{"compound": "SnMoO5", "space_group": "P21/m", "system": "sheet, 1 layer", "method": "vdW-DF-C09", "IP [eV]": 8.1}
{"compound": "Janus SnSSe", "system": "ultrathin sheet, layer number N = 1", "method": "r²SCAN+D3(BJ)", "computed direct band gap [eV]": 1.683}
{"compound": "CrSn2", "system": "thin (0001)-oriented layer, thickness ≈ 7 Å", "method": "GGA-PBEsol", "near-Fermi-level density of states (DOS, window half-width ≈ 0.2 eV) [states/eV per atom]": 0.745, "largest atomic spin magnetic moment [Bohr magnetons]": 3.087}
{"compound": "rhombohedral ordered In0.5Ga0.5AlO3", "space_group": "R3, rhombohedral", "system": "neutral Vac(Ga) defect, 40-atom supercell, referenced to the pure elements", "method": "PBEsol+D3(BJ)", "remark": "doubtful: it includes the strain energy of another functional's geometry", "formation energy E_f [eV]": 9.2}
{"compound": "rhombohedral GeBi2Te4", "space_group": "R-3m, rhombohedral", "system": "ultrathin sheet, 2 ML", "method": "DFT-LDA", "energy of cleavage [J m-2]": 0.4}
{"compound": "trigonal MoSeTe", "space_group": "P-3m1, trigonal", "system": "ultrathin sheet, 3 ML", "method": "DFT-LDA", "remark": "doubtful", "IP [eV]": 4.4}
{"compound": "orthorhombic Be2Zn3O5", "space_group": "Imm2, orthorhombic", "method": "GGA-PBEsol", "formation energy per atom [eV atom⁻¹]": -1.9}
{"compound": "monoclinic K2HfF6 (potassium hafnium fluoride)", "space_group": "C2/c, monoclinic", "method": "r²SCAN", "remark": "doubtful: it includes the strain energy of another functional's geometry", "formation energy per atom [eV atom⁻¹]": -3.8}